Computed values

thermal ALD of RhAl on Al/Rh-terminated RhAl(110) from RhCp(CO)2, then Al(CH3CH(CH2)CH3)3, doses: 10 Pa for 2 s then 100 Pa for 10 s, with 5 s purges / a mean-field microkinetic model on rev-vdW-DF2 (worse than guessing on published processes) (remark: this model missed its lab check; the model has no sink for the precursor's carbon, so any that stays limits growth; no growth of RhAl, with solid C favoured; that may be false, as this functional puts deposition too far uphill; not yet steady) / net Al growth per cycle (100 °C): 0.010 atoms/nm² / net Rh growth per cycle (100 °C): 0.017 atoms/nm²
thermal ALD of Al3Ta on Al-terminated Al3Ta(110) from Ta((CH3)3CN)(N(CH3)2)3, then AlCl3, then H2, doses: 10 Pa for 2 s then 100 Pa for 10 s then 100 Pa for 10 s, with 5 s purges / a mean-field microkinetic model on rev-vdW-DF2 (worse than guessing on published processes) (remark: this model missed its lab check; growth from the precursor alone may be false; the model has no sink for the precursor's carbon, so any that stays limits growth; some by-products' volatility is assumed; saturation is unsure, as dense layers rebuild the surface; self-limited growth, off the film's composition, with solid TaC favoured; not yet steady; growth that counts as self-limited may still rise with the dose) / net Al growth per cycle (400 °C): 0.00 atoms/nm² / net Ta growth per cycle (400 °C): 0.66 atoms/nm²
thermally activated (plasma-free) ALD of Al3Ti on Al3Ti(110) with Al termination, half-cycles in the order TiI4, Al(CH3)3, doses: 10 Pa for 2 s then 100 Pa for 10 s, with 5 s purges / a mean-field microkinetic model on r2SCAN+rVV10//rev-vdW-DF2 (worse than guessing on published processes) (remark: this model missed its lab check; saturation is unsure, as dense layers rebuild the surface; no growth of Al3Ti, with solid C favoured; that may be false, as this functional puts deposition too far uphill; the co-reactant alone keeps depositing its own metal) / net Al growth per cycle (300 °C): 0.68 atoms/nm² / net Ti growth per cycle (300 °C): 0.00 atoms/nm²
thermal ALD of IrAl on Al/Ir-terminated IrAl(110) from Ir(C2H4)2Cp, then Al(CH3CH(CH2)CH3)3, doses: 10 Pa for 2 s then 100 Pa for 10 s, with 5 s purges / a mean-field microkinetic model on RPBE//rev-vdW-DF2 (worse than guessing on published processes) (remark: this model missed its lab check; the model has no sink for the precursor's carbon, so any that stays limits growth; no growth of IrAl; that may be false, as this functional puts deposition too far uphill) / net Al growth per cycle (400 °C): 0.00 atoms/nm² / net Ir growth per cycle (400 °C): 0.00 atoms/nm²
thermal ALD of RuAl on Al-terminated RuAl(100) from Ru(C6H6)(chd), then AlH(CH3)2, doses: 10 Pa for 2 s then 100 Pa for 10 s, with 5 s purges, chd: 1,3-cyclohexadiene / a mean-field microkinetic model on RPBE//rev-vdW-DF2 (worse than guessing on published processes) (remark: this model missed its lab check; growth from the precursor alone may be false; the model has no sink for the precursor's carbon, so any that stays limits growth; no growth of RuAl; that may be false, as this functional puts deposition too far uphill) / net Al growth per cycle (100 °C): 0.00 atoms/nm² / net Ru growth per cycle (100 °C): 0.00 atoms/nm²
thermal ALD of NiAl on Al/Ni-terminated NiAl(110) from Ni(CH2CHCH2)2, then Al(CH3)3, doses: 10 Pa for 2 s then 100 Pa for 10 s, with 5 s purges / a mean-field microkinetic model on r2SCAN+rVV10//rev-vdW-DF2 (worse than guessing on published processes) (remark: this model missed its lab check; growth from the precursor alone may be false; the model has no sink for the precursor's carbon, so any that stays limits growth; no growth of NiAl, with solid C favoured; that may be false, as this functional puts deposition too far uphill; not yet steady) / net Al growth per cycle (300 °C): 0.045 atoms/nm² / net Ni growth per cycle (300 °C): 0.00 atoms/nm²
thermal ALD cycle Co(CH2CHCH2)(CO)3 → purge → Al(C2H5)3 → purge for CoAl on the Al/Co-terminated (110) surface of CoAl, doses: 10 Pa for 2 s then 100 Pa for 10 s, with 5 s purges / a mean-field microkinetic model on r2SCAN+rVV10//rev-vdW-DF2 (worse than guessing on published processes) (remark: this model missed its lab check; growth from the precursor alone may be false; the model has no sink for the precursor's carbon, so any that stays limits growth; the slab's lower magnetic state isn't used; unlimited, CVD-like growth from an endless supply of gas, with solid C favoured) / net Al growth per cycle (200 °C): 0.17 atoms/nm² / net Co growth per cycle (200 °C): 0.17 atoms/nm²
thermal ALD of CuAl2 on Al-terminated θ-CuAl2(001) from Cu(acac)2, then Al(CH3)2Cl, then H2, doses: 10 Pa for 2 s then 100 Pa for 10 s then 100 Pa for 10 s, with 5 s purges, acac: acetylacetonate / a mean-field microkinetic model on rev-vdW-DF2 (worse than guessing on published processes) (remark: this model missed its lab check; the precursor already loosens a ligand as it lands; the model has no sink for the precursor's carbon, so any that stays limits growth; saturation is unsure, as dense layers rebuild the surface; no growth of CuAl2, with solid Al2O3 favoured; that may be false, as this functional puts deposition too far uphill) / net Al growth per cycle (200 °C): 0.00 atoms/nm² / net Cu growth per cycle (200 °C): 0.00 atoms/nm²
thermal ALD of TiAl on Al-terminated γ-TiAl(110) from TiCl4, then Al(CH3)3, then H2, doses: 10 Pa for 2 s then 100 Pa for 10 s then 100 Pa for 10 s, with 5 s purges / a mean-field microkinetic model on r2SCAN+rVV10//rev-vdW-DF2 (worse than guessing on published processes) (remark: this model missed its lab check; saturation is unsure, as dense layers rebuild the surface; the slab's lower magnetic state isn't used; no growth of TiAl, with solid C favoured; that may be false, as this functional puts deposition too far uphill; not yet steady) / net Al growth per cycle (300 °C): 0.00 atoms/nm² / net Ti growth per cycle (300 °C): 0.00 atoms/nm²